DFT results

Boltzmann equation in the hybrid HSE06, with Mg's mass set to 65.4 run on Al10MgO16 [R3m, rhombohedral], temperature: 300, grain: 20, mass of: Mg, mass: 65.4 finished: average lattice thermal conductivity at 300 K from the Boltzmann transport equation (HSE06, mass of one element changed) = 20.82 W/m-K, lattice thermal conductivity along the most conductive direction at 300 K from the Boltzmann transport equation (HSE06, atomic mass of one element changed) = 20.91 W/m-K, lowest directional κL at 300 K from the HSE06 phonon Boltzmann transport equation with one element's mass modified = 20.65 W/m-K, HSE06 BTE anisotropy factor of κ_lat (max/min over directions) at T = 300 K with the mass of one atomic species changed = 1.01, mean lattice thermal conductivity κl at 300 K from HSE06 Boltzmann transport, with all elements monoisotopic and one assigned a different mass = 21.25 W/m-K, mean relative phonon linewidth at 300 K (BTE, HSE06, one element's mass changed) = 0.83 %
Boltzmann equation in the hybrid HSE06, with O's mass set to 4 run on 3R-CuGaO2, temperature: 300, mass of: O, mass: 4.0 finished: average lattice thermal conductivity at 300 K from the Boltzmann transport equation (HSE06, mass of one element changed) = 48.98 W/m-K, lattice thermal conductivity along the most conductive direction at 300 K from the Boltzmann transport equation (HSE06, atomic mass of one element changed) = 73.47 W/m-K, lowest directional κL at 300 K from the HSE06 phonon Boltzmann transport equation with one element's mass modified = 36.74 W/m-K, HSE06 BTE anisotropy factor of κ_lat (max/min over directions) at T = 300 K with the mass of one atomic species changed = 2.00, mean lattice thermal conductivity κl at 300 K from HSE06 Boltzmann transport, with all elements monoisotopic and one assigned a different mass = 51.45 W/m-K, mean relative phonon linewidth at 300 K (BTE, HSE06, one element's mass changed) = 1.02 %
Boltzmann equation in the hybrid HSE06, with Ga's mass set to 100 run on GaNOZn [R3m, rhombohedral], temperature: 300, grain: 20, mass of: Ga, mass: 100.0 finished: average lattice thermal conductivity at 300 K from the Boltzmann transport equation (HSE06, mass of one element changed) = 62.96 W/m-K, lattice thermal conductivity along the most conductive direction at 300 K from the Boltzmann transport equation (HSE06, atomic mass of one element changed) = 64.35 W/m-K, lowest directional κL at 300 K from the HSE06 phonon Boltzmann transport equation with one element's mass modified = 60.19 W/m-K, HSE06 BTE anisotropy factor of κ_lat (max/min over directions) at T = 300 K with the mass of one atomic species changed = 1.07, mean lattice thermal conductivity κl at 300 K from HSE06 Boltzmann transport, with all elements monoisotopic and one assigned a different mass = 68.65 W/m-K, mean relative phonon linewidth at 300 K (BTE, HSE06, one element's mass changed) = 0.70 %
Boltzmann equation in the hybrid HSE06, with S's mass set to 79 run on ErHS [P-6m2, hexagonal], temperature: 300, grain: 20, mass of: S, mass: 79.0 finished: average lattice thermal conductivity at 300 K from the Boltzmann transport equation (HSE06, mass of one element changed) = 27.03 W/m-K, lattice thermal conductivity along the most conductive direction at 300 K from the Boltzmann transport equation (HSE06, atomic mass of one element changed) = 29.27 W/m-K, lowest directional κL at 300 K from the HSE06 phonon Boltzmann transport equation with one element's mass modified = 22.56 W/m-K, HSE06 BTE anisotropy factor of κ_lat (max/min over directions) at T = 300 K with the mass of one atomic species changed = 1.30, mean lattice thermal conductivity κl at 300 K from HSE06 Boltzmann transport, with all elements monoisotopic and one assigned a different mass = 30.15 W/m-K, mean relative phonon linewidth at 300 K (BTE, HSE06, one element's mass changed) = 0.27 %
Boltzmann equation in the hybrid HSE06, with Na's mass set to 6.9 run on Na2O [Fm-3m], temperature: 300, grain: 20, mass of: Na, mass: 6.9 finished: average lattice thermal conductivity at 300 K from the Boltzmann transport equation (HSE06, mass of one element changed) = 10.89 W/m-K, lattice thermal conductivity along the most conductive direction at 300 K from the Boltzmann transport equation (HSE06, atomic mass of one element changed) = 10.89 W/m-K, lowest directional κL at 300 K from the HSE06 phonon Boltzmann transport equation with one element's mass modified = 10.89 W/m-K, HSE06 BTE anisotropy factor of κ_lat (max/min over directions) at T = 300 K with the mass of one atomic species changed = 1.00, mean lattice thermal conductivity κl at 300 K from HSE06 Boltzmann transport, with all elements monoisotopic and one assigned a different mass = 10.90 W/m-K, mean relative phonon linewidth at 300 K (BTE, HSE06, one element's mass changed) = 3.54 %
Boltzmann equation in the hybrid HSE06, with Mg's mass set to 4 run on Ga2MgN2 [R-3m, rhombohedral], temperature: 300, mass of: Mg, mass: 4.0 finished: average lattice thermal conductivity at 300 K from the Boltzmann transport equation (HSE06, mass of one element changed) = 34.84 W/m-K, lattice thermal conductivity along the most conductive direction at 300 K from the Boltzmann transport equation (HSE06, atomic mass of one element changed) = 35.87 W/m-K, lowest directional κL at 300 K from the HSE06 phonon Boltzmann transport equation with one element's mass modified = 34.32 W/m-K, HSE06 BTE anisotropy factor of κ_lat (max/min over directions) at T = 300 K with the mass of one atomic species changed = 1.05, mean lattice thermal conductivity κl at 300 K from HSE06 Boltzmann transport, with all elements monoisotopic and one assigned a different mass = 36.55 W/m-K, mean relative phonon linewidth at 300 K (BTE, HSE06, one element's mass changed) = 1.29 %
Boltzmann equation in the hybrid HSE06, with Be's mass set to 24.3 run on AlBeCoO4 [P4122, tetragonal], temperature: 300, mass of: Be, mass: 24.3 finished: average lattice thermal conductivity at 300 K from the Boltzmann transport equation (HSE06, mass of one element changed) = 36.66 W/m-K, lattice thermal conductivity along the most conductive direction at 300 K from the Boltzmann transport equation (HSE06, atomic mass of one element changed) = 38.50 W/m-K, lowest directional κL at 300 K from the HSE06 phonon Boltzmann transport equation with one element's mass modified = 35.74 W/m-K, HSE06 BTE anisotropy factor of κ_lat (max/min over directions) at T = 300 K with the mass of one atomic species changed = 1.08, mean lattice thermal conductivity κl at 300 K from HSE06 Boltzmann transport, with all elements monoisotopic and one assigned a different mass = 36.80 W/m-K, mean relative phonon linewidth at 300 K (BTE, HSE06, one element's mass changed) = 0.67 %
Boltzmann equation in the hybrid HSE06, with Tl's mass set to 55.9 run on TlAgS2 [I-42d], temperature: 300, mass of: Tl, mass: 55.9 finished: average lattice thermal conductivity at 300 K from the Boltzmann transport equation (HSE06, mass of one element changed) = 1.45 W/m-K, lattice thermal conductivity along the most conductive direction at 300 K from the Boltzmann transport equation (HSE06, atomic mass of one element changed) = 1.62 W/m-K, lowest directional κL at 300 K from the HSE06 phonon Boltzmann transport equation with one element's mass modified = 1.37 W/m-K, HSE06 BTE anisotropy factor of κ_lat (max/min over directions) at T = 300 K with the mass of one atomic species changed = 1.18, mean lattice thermal conductivity κl at 300 K from HSE06 Boltzmann transport, with all elements monoisotopic and one assigned a different mass = 1.46 W/m-K, mean relative phonon linewidth at 300 K (BTE, HSE06, one element's mass changed) = 3.80 %
Boltzmann equation in the hybrid HSE06, with Na's mass set to 39.1 run on CuNaO2 [Cmcm, orthorhombic], temperature: 300, mass of: Na, mass: 39.1 finished: average lattice thermal conductivity at 300 K from the Boltzmann transport equation (HSE06, mass of one element changed) = 6.72 W/m-K, lattice thermal conductivity along the most conductive direction at 300 K from the Boltzmann transport equation (HSE06, atomic mass of one element changed) = 14.29 W/m-K, lowest directional κL at 300 K from the HSE06 phonon Boltzmann transport equation with one element's mass modified = 2.46 W/m-K, HSE06 BTE anisotropy factor of κ_lat (max/min over directions) at T = 300 K with the mass of one atomic species changed = 5.80, mean lattice thermal conductivity κl at 300 K from HSE06 Boltzmann transport, with all elements monoisotopic and one assigned a different mass = 6.79 W/m-K, mean relative phonon linewidth at 300 K (BTE, HSE06, one element's mass changed) = 3.56 %
Boltzmann equation in the hybrid HSE06, with Al's mass set to 69.7 run on CuAu-ordered Ga0.5Al0.5N, temperature: 300, mass of: Al, mass: 69.7 finished: average lattice thermal conductivity at 300 K from the Boltzmann transport equation (HSE06, mass of one element changed) = 230.60 W/m-K, lattice thermal conductivity along the most conductive direction at 300 K from the Boltzmann transport equation (HSE06, atomic mass of one element changed) = 235.18 W/m-K, lowest directional κL at 300 K from the HSE06 phonon Boltzmann transport equation with one element's mass modified = 221.45 W/m-K, HSE06 BTE anisotropy factor of κ_lat (max/min over directions) at T = 300 K with the mass of one atomic species changed = 1.06, mean lattice thermal conductivity κl at 300 K from HSE06 Boltzmann transport, with all elements monoisotopic and one assigned a different mass = 290.26 W/m-K, mean relative phonon linewidth at 300 K (BTE, HSE06, one element's mass changed) = 0.18 %
Boltzmann equation in the hybrid HSE06, with Co's mass set to 27 run on Co3AlO6 [R3], temperature: 300, mass of: Co, mass: 27.0 finished: average lattice thermal conductivity at 300 K from the Boltzmann transport equation (HSE06, mass of one element changed) = 77.91 W/m-K, lattice thermal conductivity along the most conductive direction at 300 K from the Boltzmann transport equation (HSE06, atomic mass of one element changed) = 85.59 W/m-K, lowest directional κL at 300 K from the HSE06 phonon Boltzmann transport equation with one element's mass modified = 74.07 W/m-K, HSE06 BTE anisotropy factor of κ_lat (max/min over directions) at T = 300 K with the mass of one atomic species changed = 1.16, mean lattice thermal conductivity κl at 300 K from HSE06 Boltzmann transport, with all elements monoisotopic and one assigned a different mass = 78.11 W/m-K, mean relative phonon linewidth at 300 K (BTE, HSE06, one element's mass changed) = 0.25 %
Boltzmann equation in the hybrid HSE06, with Be's mass set to 4.5 run on BeCoFeV [F-43m, cubic], temperature: 300, mass of: Be, mass: 4.5 finished: average lattice thermal conductivity at 300 K from the Boltzmann transport equation (HSE06, mass of one element changed) = 190.03 W/m-K, lattice thermal conductivity along the most conductive direction at 300 K from the Boltzmann transport equation (HSE06, atomic mass of one element changed) = 190.03 W/m-K, lowest directional κL at 300 K from the HSE06 phonon Boltzmann transport equation with one element's mass modified = 190.03 W/m-K, HSE06 BTE anisotropy factor of κ_lat (max/min over directions) at T = 300 K with the mass of one atomic species changed = 1.00, mean lattice thermal conductivity κl at 300 K from HSE06 Boltzmann transport, with all elements monoisotopic and one assigned a different mass = 205.31 W/m-K, mean relative phonon linewidth at 300 K (BTE, HSE06, one element's mass changed) = 0.10 %